Within DFT (PBE), NiAs-type titanium monoarsenide is found to have a volume per atom of 18 Å³ per atom.
Within MACE-MPA-0 (machine-learned potential), orthorhombic AuMn₂FeO₄ [Pmmm, orthorhombic] is found to have a volume per atom of 12 Å³ per atom.
Within DFT (PBE), cubic RbNbF₃ [Pm3̄m, cubic] is found to have a volume per atom of 17 Å³ per atom.
trigonal MnFe₂Ni₉ [P3̄m1, trigonal] was studied in SevenNet-l3i5 (machine-learned potential), where its volume per atom equals 11 Å³ per atom.